Computed values

At the PBE+D3(BJ) level, monoclinic H₄MgZnO₄ (C2/m) (on the lattice of H4MgCdO4) (remark: without LO-TO splitting) shows a highest phonon wavenumber at q = 0 (without LO–TO splitting) of 3710 1/cm.